DFT results

With r2SCAN + spin-orbit coupling, we obtain for tetragonal AgNa2Br2Cl (space group I4/mmm, #139) a valence spin splitting of 0.00 meV, a valence spin splitting coefficient α of 0.00 eV Å, a conduction spin splitting of 0.00 meV and a conduction spin splitting coefficient α of 0.00 eV Å.
Calculations on PbMnSn2Cl8 (space group P-1) with r2SCAN+U+rVV10 yield a sizes of spin moments (with spin-orbit coupling, Mn) of 4.49 μB.
With r2SCAN+U, we obtain for CeMn2SnO6 (space group R3) a magnetic moment of 0.00 μB/atom.
Calculations on hexagonal Mo3Ag2OSe6 (space group P-62m, #189) with r2SCAN yield a nearest neighbours (O–Se) of 2.28 Å, a nearest neighbours (Ag–Se) of 2.52 Å and a nearest neighbours (Mo–Se) of 2.52 Å.
Calculations on orthorhombic TiSrRbF6 (space group Imma, #74) with r2SCAN+U yield a Curie Weiss temperature of 6.1 K.
Calculations on tetragonal AlPt6Hf (space group P4/mmm, #123) with r2SCAN yield a bulk modulus of 247 GPa.
Calculations on tetragonal CuMn2Sb3 (space group P-4m2, #115) with r2SCAN yield a plasma frequency of 4.83 eV, a rms Fermi velocity of 5.92 ×10⁵ m/s, a resistivity times mean free path of 13.4 ×10⁻¹⁶ Ω m², a lowest plasma frequency of 3.59 eV, a highest plasma frequency of 5.34 eV and a resistivity times mean free path along best axis of 11.4 ×10⁻¹⁶ Ω m².
Calculations on triclinic VSn2RbBr8 (space group P-1, #2) with HSE06 yield a calculated least direct gap of 1.93 eV and a calculated band gap with spin-orbit coupling of 1.78 eV.